Boltzmann equation in r²SCAN, with Mg's mass set to 112.4 predicts that MgCdSn2P4 (#82) (temperature: 300, mass of: Mg, mass: 112.4) has a relative coherence contribution to the lattice thermal conductivity at room temperature (BTE, r2SCAN, one element's mass changed) of 0.27 %, a four-phonon scattering fraction for heat-carrying modes at room temperature from the Boltzmann transport equation with r2SCAN and an altered atomic mass for one element of 14.7 %, a Λ50 at room temperature (phonon BTE, r2SCAN, mass of one element changed) of 383.3 nm, a κL along a at room temperature (BTE, r2SCAN, one element's mass modified) of 20.01 W/mK, a b-axis lattice thermal conductivity at room temperature (BTE, r2SCAN) with the atomic mass of one element changed of 20.01 W/mK and a lattice thermal conductivity along the c axis at room temperature (BTE, r2SCAN, one element's mass modified) of 21.23 W/mK.